{"formula": "an As dangling bond (backed by one Al, one Ga and one In) near the interface of Al2O3 on As-terminated In0.5Ga0.5As(001)", "case": "1.1 Å into the In0.5Ga0.5As from interface 1, the upper As-terminated (001) face of In0.5Ga0.5As against Al2O3", "xc": "HSE06", "remark": "one site in one model; one charge is only metastable; this method failed its lab check on Si and SiC", "optical (vertical) defect level for charge 0 → -1, referenced to the valence band edge of In₀.₅Ga₀.₅As [eV]": 1.11, "Franck-Condon relaxation energy in charge state -1 after the vertical transition from 0 [eV]": 0.50, "optical (vertical) defect level for charge -1 → 0, referenced to the valence band edge of In₀.₅Ga₀.₅As [eV]": -0.14, "Franck-Condon relaxation energy in charge state 0 after the vertical transition from -1 [eV]": 0.76, "total mass-weighted displacement, 0/-1 [amu^½ Å]": 10.0}